optB88-vdW gives 2H-WSe2 (-3.6% biaxial strain in the (0001) plane, other dimensions held) a calculated bandgap of 0.97 eV. In the lab, WSe2 (P63/mmc) shows a band gap of 1.2 eV (n-type).
LDA gives tetragonal ScTiN2 (P4/mmm, #123) (at 10 GPa) (remark: without LO-TO splitting) a top zone-centre optical mode of 659 cm^-1.
PBEsol predicts that rhombohedral Pb3Si3N8 (R3, #146) has a V/N of 12.8 Å3/atom.
SCAN gives a sheet of GaTe an effective mass of electrons of 0.27 m_e.
GFN1-xTB (tight binding) gives GeSi2N4 (P21/m) (+2% biaxial strain in the (001) plane, other dimensions held) a mh* (harmonic average over directions) of 2.108 m_e, an E_strain of 11.20 meV atom⁻¹ and a mean in-plane normal stress in the tension-positive convention of 7.278 GPa.
PBE predicts that tetragonal LaNaOS (P4/nmm, #129) has a V/N of 20.2 Å3/atom.
PBEsol gives orthorhombic SiAl (Cmmm, #65) a ρ_calc of 2.971 g/cm³, a mean nearest-neighbour distance of 2.693 Å, a length of lattice vector a of 2.693 Å, a lattice parameter b of 4.845 Å, a unit cell dimension c of 4.718 Å and an average Si-site bond length (10 nearest neighbors) of 2.733 Å.
revPBE predicts that tetragonal Ba2ZrTiO6 (P4mm, #99) (remark: doubtful: it includes the strain energy of another functional's geometry) has an energy relative to the P4/mmm phase of 2.56 meV atom⁻¹.